Computed values

1. tetragonal (P42/nmc) Hf0.5Zr0.5O2 with Sr on 6.25% of the cation sites and Nb on 12.5% of the cation sites, stress-free, one quasi-random Hf13Zr13Nb4Sr2O64 cell: r²SCAN (remark: not checked against measurements; the tetragonal cell is distorted, and is tetragonal only on average) minimum pseudocubic lattice parameter 5.095 Å, intermediate pseudocubic lattice parameter 5.119 Å, maximum pseudocubic lattice parameter 5.341 Å
2. a free-standing (001) film of 6 cation layers cut from monoclinic (P21/c) HfO2, 2×1 cell, bare, doped with 2 Sc for Hf and 1 O vacancy per 53 Å² cell, dopants in the second cation layer: LDA on r²SCAN+rVV10 geometries (remark: the same calculation in r2SCAN+rVV10 missed its lab check) ΔE_seg from the slab center, negative if favorable -0.137 eV per Sc
3. wurtzite ZnO (P63mc), S migration by the interstitial mechanism, path: the lowest for long-range travel, charge 0: r²SCAN (remark: a rival form or path lies close; it may have changed its form; not checked against measurements) migration barrier Em (ε_biaxial = -2%, (001) plane) 0.848 eV
4. isolated slab with 8 metal-atom layers built from bulk ferroelectric Pca21 ZrO2 in the (101) orientation, bulk P along [001], NH-substituted surfaces (3 O replaced per 37 Å² on each): HSE06 on r²SCAN+rVV10 geometries (remark: not checked against measurements; it may have no barrier to the lower form; sensitive to the arrangement of H; only metastable; the k-mesh can miss a band edge) ionization potential E_vac − E_VBM at the positively polarized surface 4.43 eV, IP (P⁻ surface) 6.11 eV, E_vac − E_CBM at the positive polar face 0.88 eV, electron affinity of the negative polar surface 2.56 eV, calculated band gap (counting any surface states) 3.55 eV
5. reaction Ni(dmap)2* → Ni(CH3N(CH3)CH2C(CH3)O)(dmap)* + H* on Ni/Si-terminated NiSi(111) precovered with 7.8 Ni per nm², 1.54 nm² cell, dmap: 1-dimethylamino-2-propoxide: RPBE//rev-vdW-DF2 (remark: the barrier may be too high, as the path starts above the reactants' lowest state) energy barrier for the surface reaction from the adsorbed initial state 1.36 eV, energy of the activated complex relative to the reactant in the gas phase 0.43 eV
6. ordered In0.5Al0.5P (P-4m2), tin-for-phosphorus substitution (Sn_P): HSE06 (remark: not checked against measurements) zero-phonon line (ZPL) for electron capture at q = 0 1.36 eV, reorganization energy for electron capture by the q = 0 defect 0.27 eV, average phonon energy for electron capture in charge state 0 29 meV, lower-bound Huang-Rhys factor for capture of an electron by the defect with charge 0 9.3, classical energy barrier to non-radiative electron capture by the defect in charge state 0 1.12 eV, emission peak energy for radiative electron capture in charge state 0 1.09 eV
7. Si(100)-(2×1), with one Cl on each dimer atom, etch step (*Si)2(*SiCl)SiCl + ClF(g) → (*Si)2SiClF + *SiCl2 (ClF breaking the Si-Si dimer bond), 1.18 nm² cell: r²SCAN+rVV10 (remark: its k-points omit Γ, so the gap may be too wide) energy of the highest occupied state of the initial slab, referenced to vacuum -6.21 eV, energy of the lowest unoccupied state of the initial slab, referenced to vacuum -4.71 eV
8. H-decorated V_As near the interface between Al2O3 and cation-terminated In0.5Ga0.5As(001), d = 2.0 Å into In0.5Ga0.5As, measured from interface 1 (Al2O3 on the upper, cation-terminated (001) face of In0.5Ga0.5As): HSE06 (remark: one site in one model; one charge is only metastable; the passivant doesn't stay bonded at the defect; includes a wider rearrangement of the stack; this method missed its lab check) 0/-1 trap level above the In0.5Ga0.5As valence band edge 1.85 eV, 0/-2 trap level above the In0.5Ga0.5As valence band edge 1.26 eV, -1/-2 trap level above the In0.5Ga0.5As valence band edge 0.66 eV
9. bare β-Si3N4(0001), reaction ZrCl4 → ZrCl3* + Cl* (dissociative adsorption), computational cell spanning 1.50 nm^2: r²SCAN+rVV10 (remark: not checked against measurements; other bonds change too) final-state energy referenced to the separated reactants -5.95 eV
10. adsorbed AlHCl2 → adsorbed AlHCl + adsorbed Cl on θ-CuAl2(101) with Al/Cu termination: optB88-vdW//rev-vdW-DF2 (remark: this method puts whole depositions too far uphill) reaction energy with each species adsorbed separately -0.01 eV
11. theta-alumina, hafnium–hydrogen defect pair (Hf_Al–H_i), charge state -1, Cs symmetry: r²SCAN average H–Al bond length (2 bonds of the defect H, 100-site supercell, single k-point) 1.750 Å, total spin magnetic moment 1 μB
12. ZrN (zirconium nitride) (Fm-3m), randomly placed W atoms on Zr sites, 24% of Zr sites, equivalent to 12.0 per 100 total lattice sites, no thermal vibrations, isotropic average: LDA + Kubo-Greenwood on PBEsol geometries electrical resistivity in the T → 0 limit 97.9 μΩ·cm, specific residual resistivity of the defects ρ0/c 8.1 μΩ cm per % of sites